PBEsol+SOC gives GaAlP2 (space group P-4m2, #115) a hole effective mass (harmonic mean over directions) of 0.271 m0.

PBE gives paraelectric LiTaO3 a hole effective mass (harmonic mean over directions) of 1.791 m0.

PBE gives BaSrZrSnO6 (space group Pmmm, #47) (1:1 superlattice) (remark: doubtful) a hole effective mass (harmonic mean over directions) of 1.183 m0.

PBEsol predicts that Sn2Ge2SeSTe2 (space group Pm, #6) (1:1 superlattice) (remark: doubtful: the gap is so narrow that the bands may be inverted) has a hole effective mass (harmonic mean over directions) of 0.377 m0.